crystal  space group  system  theory  deformation potential constant E1 for electrons [eV]
monoclinic InZnAgTe3  Cm  -  strained cells' levels (r2SCAN, without spin-orbit coupling)  5.7
tetragonal Ga4GeSb2Se  I-4  temperature: 600, bands: hse06, carriers: electrons, doping: 19  strained cells' levels (r2SCAN, without spin-orbit coupling)  6.0
orthorhombic Sn2SeS  Pmc21  temperature: 600, bands: hse06, carriers: electrons, doping: 19  strained cells' levels (r2SCAN, without spin-orbit coupling)  2.3
tetragonal Hf3GeO8  I-42m  -  strained cells' levels (r2SCAN, without spin-orbit coupling)  2.4
orthorhombic Mg5Se4S  Cmc21  temperature: 900, bands: hse06, carriers: electrons, doping: 19  strained cells' levels (r2SCAN, without spin-orbit coupling)  3.2
arsenopyrite-type RuSbTe  -  -  strained cells' levels (r2SCAN, without spin-orbit coupling)  2.4
orthorhombic AlKSb4  Pnma  temperature: 600, bands: hse06, carriers: electrons, doping: 19  strained cells' levels (r2SCAN, without spin-orbit coupling)  3.9